{"formula": "Mo₅Nb₃", "sg": "Imm2", "xc": "r²SCAN", "bulk modulus [GPa]": 235}
{"formula": "Nb₃SiC", "sg": "Cmcm", "xc": "r²SCAN", "bulk modulus [GPa]": 231}
{"formula": "Ba₂BN₂Cl", "sg": "I4₁32", "xc": "r²SCAN", "bulk modulus [GPa]": 50}
{"formula": "AgHf4S8", "sg": "F-43m", "xc": "r²SCAN", "bulk modulus [GPa]": 65}
{"formula": "Al₂Nb₃", "sg": "P4/mbm", "xc": "r²SCAN", "bulk modulus [GPa]": 166}
{"formula": "ordered La₂BiSb₀.₅As₀.₅", "sg": "P2/m", "xc": "r2SCAN+rVV10", "bulk modulus [GPa]": 58}
{"formula": "Pt₈MgSr₃", "sg": "R3m", "xc": "r²SCAN", "bulk modulus [GPa]": 139}
{"formula": "ZnNi₂La₅", "sg": "I4/mcm", "xc": "r²SCAN", "bulk modulus [GPa]": 40}
{"formula": "Ag₂Pd₅Ti", "sg": "I4/mmm", "xc": "r²SCAN", "bulk modulus [GPa]": 160}
{"formula": "ZnAg₂Sc₃", "sg": "P4/mmm", "xc": "r²SCAN", "bulk modulus [GPa]": 87}
{"formula": "Cr₅KS₈", "sg": "C2/m", "xc": "r²SCAN", "bulk modulus [GPa]": 61}
{"formula": "Ti₂Ca₂BaO₇", "sg": "I4/mmm", "xc": "r²SCAN", "bulk modulus [GPa]": 160}